{"formula": "epsilon-FeSi-type NiSi", "case": "-4.5% uniaxial strain along [111], other dimensions held", "xc": "DFT-PBE", "avg. NN distance r_NN [Å]": 2.337, "shortest Si–neighbor distance in the first coordination shell [Å]": 2.296, "longest Si–neighbour distance in the first coordination sphere [Å]": 2.421}
{"formula": "ordered W0.5Mo0.5O2", "sg": "P-6m2, #187", "case": "+1% uniaxial strain along [1-100], other dimensions held", "xc": "PBE+D3(BJ)", "avg. NN distance r_NN [Å]": 2.040, "shortest O–neighbor distance in the first coordination shell [Å]": 2.036, "longest O–neighbour distance in the first coordination sphere [Å]": 2.053}
{"formula": "TiW3C2N2", "sg": "P3m1, #156", "case": "+1.6% uniaxial strain along [1-100], other dimensions held", "xc": "DFT-PBEsol", "avg. NN distance r_NN [Å]": 2.163, "shortest W–neighbor distance in the first coordination shell [Å]": 2.138, "longest W–neighbour distance in the first coordination sphere [Å]": 2.228}
{"formula": "CsLaCl4", "sg": "R-3m, #166", "case": "on the lattice of CsLuCl4", "xc": "DFT-PBEsol", "avg. NN distance r_NN [Å]": 2.865, "La-site bond length averaged over the 8 nearest neighbours [Å]": 2.851}
{"formula": "PdBr2", "sg": "C2/c, #15", "case": "+2.4% shear strain between [001] and [010]", "xc": "PBE+D3(BJ)", "avg. NN distance r_NN [Å]": 2.453, "shortest Pd–neighbor distance in the first coordination shell [Å]": 2.452, "longest Pd–neighbour distance in the first coordination sphere [Å]": 2.456}
{"formula": "InGaNAs", "sg": "P3m1, #156", "case": "+3% uniaxial strain along [0001], other dimensions held", "xc": "DFT-PBEsol", "avg. NN distance r_NN [Å]": 2.149, "shortest As–neighbor distance in the first coordination shell [Å]": 2.404, "longest As–neighbour distance in the first coordination sphere [Å]": 2.711}
{"formula": "HfZrTi2S8", "sg": "P3m1, #156", "case": "+4.5% biaxial strain in the (0001) plane, other dimensions held", "xc": "PBE+D3(BJ)", "avg. NN distance r_NN [Å]": 2.521, "shortest S–neighbor distance in the first coordination shell [Å]": 2.482, "longest S–neighbour distance in the first coordination sphere [Å]": 2.563}
{"formula": "TmZrSb", "sg": "I4/mmm", "case": "+3.6% uniaxial strain along [110], other dimensions held", "xc": "DFT-PBEsol", "avg. NN distance r_NN [Å]": 3.056, "shortest Tm–neighbor distance in the first coordination shell [Å]": 3.090, "longest Tm–neighbour distance in the first coordination sphere [Å]": 3.199}
{"formula": "Ca2TiRuO6", "sg": "I4/m, #87", "case": "on the lattice of Sr2TiRuO6", "xc": "DFT-PBE", "avg. NN distance r_NN [Å]": 2.089, "Ca-site bond length averaged over the 12 nearest neighbours [Å]": 2.798}
{"formula": "W3SnC", "sg": "Pm-3m, #221", "case": "on the lattice of Mn3SnC", "xc": "DFT-PBEsol", "avg. NN distance r_NN [Å]": 2.080, "W-site bond length averaged over the 2 nearest neighbours [Å]": 1.921}
{"formula": "WS2", "case": "sheet, +0.5% uniaxial strain along a shortest lattice vector", "xc": "DFT-r2SCAN", "avg. NN distance r_NN [Å]": 2.408, "out-of-plane distance between the outermost atoms [Å]": 3.114, "shortest W–neighbor distance in the first coordination shell [Å]": 2.408, "longest W–neighbour distance in the first coordination sphere [Å]": 2.412, "lateral strain ε_lat (in-plane) [%]": -0.117}
{"formula": "PbO", "case": "two-dimensional structure, +1.5% biaxial strain in its plane", "xc": "DFT-PBE", "avg. NN distance r_NN [Å]": 2.366, "out-of-plane distance between the outermost atoms [Å]": 2.348, "shortest Pb–neighbor distance in the first coordination shell [Å]": 2.366, "longest Pb–neighbour distance in the first coordination sphere [Å]": 2.366}
{"formula": "10H-ZnS", "sg": "P63mc, #186", "case": "+3% biaxial strain in the (10-10) plane, other dimensions held", "xc": "DFT-PBE", "avg. NN distance r_NN [Å]": 2.390, "shortest S–neighbor distance in the first coordination shell [Å]": 2.389, "longest S–neighbour distance in the first coordination sphere [Å]": 2.420}
{"formula": "θ-Al2O3", "sg": "C2/m, #12", "case": "+2% biaxial strain in the (001) plane, other dimensions held", "xc": "DFT-PBE", "avg. NN distance r_NN [Å]": 1.818, "shortest O–neighbor distance in the first coordination shell [Å]": 1.781, "longest O–neighbour distance in the first coordination sphere [Å]": 2.059}
{"formula": "TlSe-type TlInTe2", "case": "on the lattice of TlInSe2", "xc": "DFT-r2SCAN", "avg. NN distance r_NN [Å]": 2.949, "Te-site bond length averaged over the 2 nearest neighbours [Å]": 2.785}
{"formula": "Cd8SSeTe6", "sg": "Pmm2", "case": "+1% biaxial strain in the (100) plane, other dimensions held", "xc": "DFT-PBE", "avg. NN distance r_NN [Å]": 2.762, "shortest Se–neighbor distance in the first coordination shell [Å]": 2.718, "longest Se–neighbour distance in the first coordination sphere [Å]": 2.731}
{"formula": "ordered W0.5Mo0.5Te2", "case": "two-dimensional structure", "xc": "DFT-PBE", "avg. NN distance r_NN [Å]": 2.737, "out-of-plane distance between the outermost atoms [Å]": 3.621, "lattice parameter a [Å]": 3.558, "lattice constant b [Å]": 6.162, "Te-site bond length averaged over the 3 nearest neighbours [Å]": 2.738}
{"formula": "β′-NbRu", "case": "+2.4% shear strain between [110] and [001]", "xc": "DFT-PBE", "avg. NN distance r_NN [Å]": 2.720, "shortest Ru–neighbor distance in the first coordination shell [Å]": 2.720, "longest Ru–neighbour distance in the first coordination sphere [Å]": 3.414}
{"formula": "BiScN2", "sg": "C2/m", "case": "on the lattice of YScN2", "xc": "DFT-PBEsol", "avg. NN distance r_NN [Å]": 2.238, "Bi-site bond length averaged over the 6 nearest neighbours [Å]": 2.435}
{"formula": "PbGeSe3", "sg": "P3m1", "case": "+3% biaxial strain in the (0001) plane, other dimensions held", "xc": "rVV10", "avg. NN distance r_NN [Å]": 2.843, "shortest Se–neighbor distance in the first coordination shell [Å]": 2.756, "longest Se–neighbour distance in the first coordination sphere [Å]": 2.911}
{"formula": "RbOs2C6", "sg": "Fd-3m", "case": "on the lattice of RbOs2O6", "xc": "DFT-PBEsol", "avg. NN distance r_NN [Å]": 2.041, "C-site bond length averaged over the 2 nearest neighbours [Å]": 1.898}
{"formula": "Zr4CrC2N3", "sg": "I4/mmm", "case": "on the lattice of Zr4TiC2N3", "xc": "DFT-r2SCAN", "avg. NN distance r_NN [Å]": 2.206, "Cr-site bond length averaged over the 6 nearest neighbours [Å]": 2.268}
{"formula": "Hg2SnS3", "sg": "P-3m1, #164", "case": "on the lattice of Cd2SnS3", "xc": "DFT-PBEsol", "avg. NN distance r_NN [Å]": 2.745, "Hg-site bond length averaged over the 6 nearest neighbours [Å]": 2.753}
{"formula": "MgZn2Se3", "sg": "Imm2, #44", "case": "+4.5% uniaxial strain along [001], other dimensions held", "xc": "DFT-r2SCAN", "avg. NN distance r_NN [Å]": 2.507, "shortest Se–neighbor distance in the first coordination shell [Å]": 2.490, "longest Se–neighbour distance in the first coordination sphere [Å]": 2.614}